Calculated properties

When rock salt AlN with P on 8.33% of the anion sites (stress-free, Al48P4N44 cell) is calculated with r2SCAN+rVV10, the cell volume normalised by the number of cation sites is 17.84 Å³. When Si3H8 adsorbed on Ru/Si-terminated CsCl-type RuSi(110) precovered with 14.4 Si per nm² (0.97 nm² cell) is calculated with rev-vdW-DF2 (remark: this method missed its lab check on clean surfaces; an adsorbate has partly split; it may split as it lands; the clean surface was searched harder than the layer; it binds differently on the clean surface), the change in adsorption energy relative to the clean surface (positive = weaker binding) is 3.33 eV. We ran r2SCAN+rVV10 on the reaction Si-O + HCl → Si-Cl + H-O of one molecule with one Si-O bond in glassy Zn2SiO4 (at one 1.61 Å bond picked for a low transition state, with the attacked Si bonded to 4 O, and the leaving O to 1 Si and 2 Zn at angles of 100° and 163° to the bond) (remark: a learned potential made the glass; other bonds change too; the molecule splits at another bond first) and found that its ZPE correction to the reaction energy (from the gas-phase molecule and pristine glass) is 0.16 eV. When an added Cl atom (bonded to 1 Si at 2.14 Å and 1 Hf at 2.73 Å with an angle of 113°; 1.0 Å into the amorphous HfO2 from the interface) at a Si dangling bond (backed by three Si) with added Cl (charge 0; at the interface) in a stack of HfO2 film on the Si(001) substrate is calculated with HSE06 (remark: one small model of the interface), the q_IAO(Cl) in the ground state is -0.20 e. We ran GGA-PBEsol on the band of the antisymmetric N-C stretch of CH3 bonded to N (3 modes per cell) at the reacting site after the step O-H* + Hf(NMe2)4 → O-Hf(NMe2)3* + HNMe2 on β-Si3N4(0001) with 6.0 OH and 6.0 NH per nm² (1.5 nm² cell) (remark: such values missed their lab check in r2SCAN+rVV10; the product may have lower forms) and found that its intensity-weighted band center in the harmonic approximation is 1177 cm^-1. When Ga diffusion by exchange with a vacancy in TiB2 in P6/mmm (on Ti's site, paired with a vacancy of Ti) is calculated with PBEsol on r2SCAN geometries (remark: the same calculation in r2SCAN missed its lab check; may not be converged with the cell's size; an upper bound), the activation energy of diffusion at a fixed vacancy concentration is 5.15 eV. When C2H5 adsorbed on Ir(111) precovered with 7.8 CO per nm² (1.03 nm² cell) is calculated with r2SCAN+rVV10//rev-vdW-DF2 (remark: the same calculation in rev-vdW-DF2 missed its lab check on clean surfaces; the layer rearranges into a higher form than its reference, and a lower one may exist), the formation energy referenced to gas-phase CH4 and H2 is 1.24 eV and the change in adsorption energy relative to the clean surface (positive = weaker binding) is 0.47 eV. We ran r2SCAN on HSE06 geometries on N on O's site next to a vacancy of Mg in MgO in Fm-3m (charge +1, spin 1, about Cs symmetry, nucleus: O with 5 Mg at 2.00 to 2.07 Å, 2.97 Å from the atom with the most spin) and found that its quadrupolar coupling constant χ of oxygen-17 is 0.92 MHz and its spin density integrated over the atom's Voronoi cell is 0.017 electrons. We ran r2SCAN+rVV10 on a B adatom on Mo(100) (remark: this method missed its lab check on barriers; the slab's magnetism may be an artefact) and found that its lowest-barrier direction's hop activation energy is 1.807 eV. We ran G0W0@ωB97X-D3(BJ)//ωB97X-D3(BJ) on gaseous HfCl4(OH2) (name: aquatetrachlorohafnium) (remark: not checked against measurements) and found that its binding energy of the occupied level numbered 7 from the HOMO, degenerate sets counted once is 13.8 eV, its binding energy of the occupied level numbered 8 from the HOMO, degenerate sets counted once is 15.3 eV, its binding energy of the occupied level numbered 9 from the HOMO, degenerate sets counted once is 17.6 eV, its binding energy of the occupied level numbered 10 from the HOMO, degenerate sets counted once is 21.2 eV, its binding energy of the occupied level numbered 11 from the HOMO, degenerate sets counted once is 24.4 eV and its binding energy of the occupied level numbered 12 from the HOMO, degenerate sets counted once is 24.8 eV. When wurtzite AlN carrying Si on the cation sublattice at 8.33% site occupancy and C on the anion sublattice at 8.33% site occupancy (stress-free, one quasi-random Al44Si4C4N44 cell, uniform polarization reversal through the layered hexagonal structure) is calculated with HSE06 on r2SCAN+rVV10 geometries (remark: not checked against measurements), the transition-state energy for polarization switching, relative to the initial polar state is 271.0 meV per formula unit. We ran r2SCAN on HSE06 geometries on the Y(Al)–N(i) center in wurtzite AlN (charge 0, spin 1/2, about Cs symmetry, nucleus: Al with 4 N at 1.90 to 1.92 Å, 2.96 Å from the atom with the most spin) and found that its aluminum-27 nuclear quadrupole coupling eQV_zz/h is 2.12 MHz and its spin density integrated over the atom's Voronoi cell is -0.002 electrons. We ran r2SCAN+rVV10 on rev-vdW-DF2 geometries on an ordered monolayer of the carboxylic acid C8H8O2 (R-COOH → RCOO* + H*, R = benzyl, H* on a surface anion) on bare α-Al2O3(0001) (5.11 molecules per nm², 2 per cell) (remark: this kind of calculation missed its lab check; such changes were mostly too negative; includes a rearrangement of the surface) and found that its surface-dipole contribution to the work function change on coating (vacuum-level step, no band bending) is -0.78 eV. We ran ωB97M-V/SMD//B3LYP-D4 on the aqueous oxidation of the Si-H bond of SiH-H on an edge of a ten-atom cage cut from silicon and capped with H, as on a (100) face (a cluster model of silicon) by peracetic acid with HF (3 further explicit waters, etchant at 1 mol/L, its parts already together, one-step oxidation) (remark: this method missed its lab check) and found that its E_elec(RC) rel. to isolated reactants is -25.4 kJ mol⁻¹, its electronic energy of the transition state relative to the separated reactants (Si-O forms, H-O forms, Si-H breaks, O-O breaks and 4 H transfers) is 84.8 kJ/mol and its electronic energy of the post-reactive complex measured from the reactants at infinite separation is -462.2 kJ mol⁻¹. When the ligand transfer O* + Hacnac → O-H* + acnac* (acnac = 4-iminopent-2-en-2-olate), which hands acnac to a top Hf atom (originally bonded to 6 O) on bare monoclinic HfO2(-111) (1.31 nm² cell) is calculated with HSE06-D3(BJ)//r2SCAN+rVV10 (remark: not checked against measurements; the barrier may be largely the molecule's release from another site), the Ea from the adsorbed state is 0.39 eV, the energy of the transition state relative to the isolated reactants is -1.81 eV and the backward reaction barrier is 0.49 eV. We ran r²SCAN on the S(As)–H(i) center in CuAu-I ordered GaInAs2 in P-4m2 (an ordered alloy, in its lowest form at each charge) (remark: not checked against measurements) and found that its lowest eigenvalue of the elastic dipole tensor in charge state 0 (positive for lattice expansion) is 0.1 eV, its intermediate principal elastic dipole component, charge 0 (sign convention: positive = expansive) is 0.1 eV and its highest principal component of the elastic dipole tensor, P_max (charge state 0, positive for expansion of the host) is 5.3 eV. We ran r²SCAN on polar orthorhombic HfO2 (space group 29) with cation-site Gd at 12.5% and compensating O vacancies on 3.12% of the O sublattice (clamped to the polar phase's (111) plane at -2% biaxial strain, in its own lowest orientation, one quasi-random Hf28Gd4O62 cell) (remark: not checked against measurements) and found that its energy difference from the polar Pca2_1 film, E − E_film(Pca2_1) is -0.1 meV per formula unit. When Mg(Pt) in Al2Pt in Fm-3m is calculated with RPBE on r2SCAN geometries (remark: not checked against measurements), the defect formation energy of dissolved Mg, chemical potentials fixed by bulk Mg and bulk Pt is 3.84 eV. When the reaction Si-H + H2 → Si-H + H2 of one molecule with one Si-H bond in Si-rich hydrogenated amorphous silicon nitride (a-SiN:H, 13 at.% H, Si52N56H16 supercell) (at one 1.5 Å bond picked for a low transition state, with the attacked Si bonded to 1 H, 1 N and 2 Si, and the leaving H to 1 Si, before the molecule comes) is calculated with r2SCAN+rVV10 (remark: the glass is a bond-switching model), the QTAIM charge of the attacked Si center is 1.41 e and the partial charge (Bader) on the leaving H is -0.65 e. We ran PBEsol on HSE06 geometries on interstitial H (charge 0; spin moment 1 μB; 0.1 Å into the Si from the interface; nearest its centre are H at 0.0 Å, Si at 1.5 Å and Si at 2.3 Å) in a stack of atomistic model 2 of SiO2 on the (001) surface of silicon (remark: atoms' shifts narrowly missed their lab check; one small model of the interface) and found that its defect-induced Si 2p BE shift in the initial-state approximation (one atom, 1.5 Å from the defect center) is -0.34 eV, its defect-induced Si 2p BE shift in the initial-state approximation (one atom, 2.3 Å from the defect center) is -0.12 eV, its defect-induced O 1s BE shift in the initial-state approximation (one atom, 2.5 Å from the defect center) is -0.02 eV, its defect-induced O 1s BE shift in the initial-state approximation (one atom, 2.6 Å from the defect center) is 0.03 eV, its defect-induced O 1s BE shift in the initial-state approximation (one atom, 2.9 Å from the defect center) is 0.02 eV and its defect-induced O 1s BE shift in the initial-state approximation (one atom, 3.0 Å from the defect center) is -0.03 eV. We ran r2SCAN+rVV10 on polar orthorhombic HfO2 (space group 29) with cation-site Y at 6.25% and compensating O vacancies on 1.56% of the O sublattice ((111) film at +2% biaxial strain, one quasi-random Hf30Y2O63 cell, uniform polarization reversal with oxygen crossing the cation planes, through Pbcm) (remark: not checked against measurements) and found that its transition-state energy for polarization switching, relative to the initial polar state is 175.6 meV per formula unit, its energy difference between the reversed and initial states at fixed dopant positions is -2.3 meV per formula unit, its c-axis spontaneous polarization, half the polarization change on switching is 70.5 μC/cm² and its projection of the spontaneous electric polarisation onto the film normal is 40.1 μC/cm². When the band of the O-H stretch of OH bonded to Ga (one mode per cell) at the reacting site before the step O-Si(SiCl3)Cl2* + H2O → O-Si(SiCl3)Cl(OH)* + HCl (earlier: Si2Cl6 binds at O-H and loses Cl as HCl; SiCl3 = trichlorosilyl) on amorphous InGaZnO4 surface carrying 6.9 × 10¹⁴ OH/cm² (1.2 nm² cell) is calculated with GGA-PBEsol (remark: such values missed their lab check in r2SCAN+rVV10; one small patch, and a learned potential made the glass), the band position (harmonic approximation) is 3694 cm^-1. We ran RPBE ΔSCF on r2SCAN+rVV10 geometries on a Cl atom (bonded to Hf, and to Ta of the surface; one of 2 alike) of intact adsorbed HfCl4 on pristine tantalum (110) substrate (coverage 0.81 per nm²) (remark: not checked against measurements; partly dissociated, with a bond stretched by over 18%) and found that its Cl 2p3/2 BE shift (after adding the work function of the surface without adsorbates, reference: Cl attached to Hf in HfCl4 vapor) is -2.02 eV. We ran HSE06 on r2SCAN geometries on a Zn atom (bonded to 4 O; 3.35 Å from the defect) at an O vacancy holding two H (charge +2; as one H on metal and a hydroxyl; the missing O was bonded to 2 In and 2 Zn; nearest metals Zn at 1.8 Å, In at 2.4 Å, In at 2.4 Å, Zn at 2.8 Å and Zn at 3.6 Å) in a-InZnO (In:Zn = 1:5) (remark: such values missed their lab check; a learned potential made the glass) and found that its C_Q (e²qQ/h) of ⁶⁷Zn is -22.7 MHz.